DFT results

An ordered monolayer of the carboxylic acid C5H10O2 (R-COOH → RCOO* + H*, R = butyl, H* on a surface anion) on (001) face of bare monoclinic HfO2 (areal density 2.53 nm⁻², 2-molecule supercell) was studied in rev-vdW-DF2 (remark: this kind of calculation missed its lab check; such changes were mostly too negative; includes a rearrangement of the surface), where its work function shift ΔΦ on coating (vacuum-level step, excluding band bending) equals -1.71 eV.